DFT results

When PbAl2Sb2O7 [R32] is calculated with r²SCAN, the density-of-states mass of conduction electrons is 3.5 mₑ, the CB effective density of states at 300 K is 1.6e+20 cm⁻³, the energy separation to the next conduction band is 1.00 eV, the mh* is 0.97 mₑ, the hole DOS mass mdh is 0.95 mₑ and the valence-band effective DOS at 300 K is 2.3e+19 cm⁻³. We ran r²SCAN on Dy₄Si₃S₁₂ [#14] and found that its density-of-states mass of conduction electrons is 2.1 mₑ, its CB effective density of states at 300 K is 7.7e+19 cm⁻³, its energy separation to the next conduction band is 0.00 eV, its mh* is 3.3 mₑ, its hole DOS mass mdh is 4.2 mₑ and its valence-band effective DOS at 300 K is 2.2e+20 cm⁻³. When lithium zinc phosphide [#216] is calculated with r²SCAN, the density-of-states mass of conduction electrons is 0.73 mₑ, the CB effective density of states at 300 K is 1.6e+19 cm⁻³, the energy separation to the next conduction band is 1.12 eV, the mh* is 0.38 mₑ, the hole DOS mass mdh is 1.4 mₑ and the valence-band effective DOS at 300 K is 4e+19 cm⁻³. We ran r²SCAN on KClO2 [Cmcm] and found that its density-of-states mass of conduction electrons is 1.5 mₑ, its CB effective density of states at 300 K is 4.5e+19 cm⁻³, its energy separation to the next conduction band is 0.04 eV, its mh* is 1.9 mₑ, its hole DOS mass mdh is 1.9 mₑ and its valence-band effective DOS at 300 K is 6.4e+19 cm⁻³.